In₂AlAsSb₂ [Imm2] | PET-OMAD-S (machine-learned potential) | ΔHf: -0.13 eV atom⁻¹
In₃Ga₃N₄As₂ [P3m1] | PET-MAD-S 1.6 (machine-learned potential) | ΔHf: -0.07 eV atom⁻¹
B₄Si [R-3m] | MACE-MPA-0 (machine-learned potential) | ΔHf: 0.18 eV atom⁻¹; vs experiment: formation enthalpy -86.56 kJ/mol (298 K)
Pd₃Zn [R-3m] | PET-OMat-S (machine-learned potential) | ΔHf: -0.26 eV atom⁻¹
TaC (tantalum carbide) [P6₃mc] | GGA-PBE (remark: doubtful: it includes the strain energy of another functional's geometry) | ΔHf: -0.09 eV atom⁻¹; vs experiment: TaC (Fm-3m): formation enthalpy -146.4 kJ/mol (single crystal, 298 K)
Hf₂SiGe₃N₈ [Cm] | PET-OMAD-S (machine-learned potential) | ΔHf: -0.68 eV atom⁻¹
SnPt2WS8 [Cm] | LDA (remark: doubtful: it includes the strain energy of another functional's geometry) | ΔHf: -0.45 eV atom⁻¹
SrHfAu₈Sb₄ [C2/m] | PET-OMAD-S (machine-learned potential) | ΔHf: -0.17 eV atom⁻¹
HfZrTi₂O₈ [I-4m2] | SevenNet-0+D3(BJ) (machine-learned potential) | ΔHf: -3.21 eV atom⁻¹
rock-salt InN [Fm-3m] | GGA-PBE | ΔHf: 0.30 eV atom⁻¹; vs experiment: InN (P63mc): formation enthalpy -4.8 kcal/mol, or -0.104 eV/atom (298 K)
tetragonal tungsten disilicide | GGA-PBEsol | ΔHf: -0.45 eV atom⁻¹; vs experiment: formation enthalpy -22.2 kcal/mol (298 K)
GaAl₂BN₄ [Pm] | r²SCAN | ΔHf: -1.11 eV atom⁻¹
SiGe₃ [P-6m2] | MACE-MPA-0 (machine-learned potential) | ΔHf: 0.02 eV atom⁻¹
PbSbO₃ [Fm-3m] | GGA-PBEsol | ΔHf: -1.24 eV atom⁻¹
Cu₆S₅Se [P3m1] | LDA (remark: doubtful: it includes the strain energy of another functional's geometry) | ΔHf: -0.30 eV atom⁻¹
AlYSc₂O₆ [R32] | GGA-PBE | ΔHf: -3.20 eV atom⁻¹